Crystal, Space group, System, Method, Remark, Result
gas-phase reaction e + ScCl2(NCO) → ScCl(NCO) + Cl⁺ + 2e, -, -, r2SCAN-D4//ωB97X-D3(BJ), not checked against measurements, thermochemical onset at 0 K 18.38 eV
gas-phase reaction [LiMe]2 → 2 LiMe, -, -, ωB97M-V//PBE0-D3(BJ), -, "dissociation enthalpy (T = 298 K) 180.0 kJ mol⁻¹; free energy change ΔG for the reaction at 298 K, 1 bar 142 kJ mol⁻¹; free energy change ΔG for the reaction at 500 K, 1 bar 114 kJ mol⁻¹; free energy change ΔG for the reaction at 700 K, 1 bar 87 kJ mol⁻¹"
gas-phase reaction Si3H8 → Si2H6 + SiH2, -, -, optB88-vdW//ωB97M-V, the same calculation in ωB97M-V missed its lab check on main-group barriers; the saddle lies below the separated products, "ΔH‡(298 K), single step 159.9 kJ mol⁻¹"
H5 Li4 Rh1, I4/mmm, r2SCAN structure, r²SCAN, -, "ρλ along the a axis at constant λ 19.6 ×10⁻¹⁶ Ω m²; (ρ₀λ)_c, constant mean free path 15.7 ×10⁻¹⁶ Ω m²; ρλ (constant λ, from direction-averaged σ) 18.1 ×10⁻¹⁶ Ω m²"